Simulation summary

Formula; Space group; Case; Functional; Remark; Excess energy over the bulk crystal (0 K) [eV/atom]; Excess energy per nominal surface area (0 K) [J/m²]
HfN; Fm-3m; free-standing 1.05 nm diameter [110] nanowire, 24 atoms per repeat, as Hf12N12; RPBE on rescaled r²SCAN geometries; not checked against measurements; 0.570; 2.05
ruthenium monoaluminide; Pm-3m, #221; isolated [110] wire in vacuum, 1.83 nm in diameter,, 84-atom Al₄₂Ru₄₂ repeat unit; DFT (r2SCAN); "not checked against measurements; magnetic here, unlike the bulk, perhaps spuriously"; 0.493; 2.73